Computed values

According to r2SCAN meta-GGA, GaAlB2Sb4 in Pmm2 (biaxial ε∥ = +3%, (001) plane) has a volume of 24.3 Å³ per atom.

At the OFR2 level, InAlN2 in P3m1 (-1% biaxial strain in the (11-20) plane) shows an energy relative to the unstrained cell of 2.688 meV/atom and a mean in-plane stress, positive in tension of -3.149 GPa.

At the HSE06 hybrid DFT level, ScHfIrAg in F-43m shows a volume of 18.3 Å³ per atom.

According to PET-OMat-S (machine-learned potential), CsCuCdTe2 in Cmme has a volume of 37.2 Å³ per atom.